Computed values

When Ni substituting for Pt in CePt2 (space group Fd-3m) (1 in 16) is calculated with PBEsol, the mean density of states in a window of roughly ±0.4 eV centred on E$_F$ is 2.647 states/eV per atom, the electron spin polarization in an energy window around E$_F$ is 38.13 %, the total magnetic moment per cell is 4.136 μB and the largest atomic spin magnetic moment is 0.525 μB.

We ran HSE06 on O substituting for N in Ti2N (space group P-3m1) (1 in 9) and found that its mean density of states in a window of roughly ±0.4 eV centred on E$_F$ is 0.544 states/eV per atom.

We ran PBEsol on Ir incorporated on the Pt sublattice (IrPt) (next to 6 Al and 3 Zr) in ZrPtAl (space group P$\bar{6}$2c) (1/12 substitution) and found that its mean density of states in a window of roughly ±0.4 eV centred on E$_F$ is 0.495 states/eV per atom.

We ran rev-vdW-DF2 on Bi incorporated on the Cu sublattice (BiCu) (site 1 of 3) in Cu$_2$C$_3$S$_3$ (space group P$\bar{1}$) (dopant: Bi, 12.5%) and found that its mean density of states in a window of roughly ±0.4 eV centred on E$_F$ is 0.168 states/eV per atom.

When Pt incorporated on the Ta sublattice (PtTa) in TaS$_2$ (space group R$\bar{3}$m) (dopant: Pt, 25%) is calculated with r2SCAN+rVV10, the mean density of states in a window of roughly ±0.4 eV centred on E$_F$ is 0.380 states/eV per atom.

When Ge incorporated on the Sb sublattice (GeSb) in CsNaCd$_2$Sb$_2$ (space group P$\bar{3}$m1) (1/8 substitution) is calculated with r2SCAN+SOC, the mean density of states in a window of roughly ±0.4 eV centred on E$_F$ is 0.270 states/eV per atom.

We ran optB86b-vdW on a neutral Ni-site vacancy (VNi) in MgScNi$_4$ (space group F$\bar{4}$3m) (supercell of 24 atoms) and found that its mean density of states in a window of roughly ±0.4 eV centred on E$_F$ is 0.881 states/eV per atom.

When Si substituting for Ga in Ca2Ga2Al5 (space group P4/mmm) (1 in 8) is calculated with HSE06, the mean density of states in a window of roughly ±0.4 eV centred on E$_F$ is 0.278 states/eV per atom.

When Hf$_2$Nb$_2$Ti$_3$C$_7$ (space group R$\bar{3}$m) is calculated with HSE12s, the mean density of states in a window of roughly ±0.4 eV centred on E$_F$ is 0.150 states/eV per atom.

We ran r2SCAN on Zr$_2$InSn (space group P4/mmm) and found that its mean density of states in a window of roughly ±0.4 eV centred on E$_F$ is 0.503 states/eV per atom.

We ran HSE06 on Hf substituting for Nb in Ba2FeNbO6 (space group P4/mmm) (1 in 4) (remark: not the ground state) and found that its mean density of states in a window of roughly ±0.4 eV centred on E$_F$ is 0.041 states/eV per atom, its electron spin polarization in an energy window around E$_F$ is 99.99 % and its largest atomic spin magnetic moment is 4.100 μB.

When a neutral Mg-site vacancy (VMg) (site 2 of 2) in Mg$_7$TiH$_{16}$ (space group Fm$\bar{3}$m) (supercell of 24 atoms) is calculated with rMS-RPBEl, the mean density of states in a window of roughly ±0.4 eV centred on E$_F$ is 0.117 states/eV per atom, the total magnetic moment per cell is 0.780 μB and the largest atomic spin magnetic moment is 0.592 μB.

We ran HSE06 on Nb$_3$Se$_4$ (space group P6$_3$/m) and found that its mean density of states in a window of roughly ±0.4 eV centred on E$_F$ is 0.294 states/eV per atom.

We ran PBEsol on Zr incorporated on the Ti sublattice (ZrTi) in Ti$_2$InN (space group P6$_3$/mmc) (1/16 substitution) and found that its mean density of states in a window of roughly ±0.4 eV centred on E$_F$ is 0.520 states/eV per atom.

We ran PBEsol on S substituting for N (site 1 of 2) in In3N2As (space group P3m1) (1 in 8) and found that its mean density of states in a window of roughly ±0.4 eV centred on E$_F$ is 0.175 states/eV per atom.

When P incorporated on the Si sublattice (PSi) (site 5 of 8) in GeSi$_8$C (space group Imm2) (1/40 substitution) is calculated with HSE06, the mean density of states in a window of roughly ±0.4 eV centred on E$_F$ is 0.106 states/eV per atom.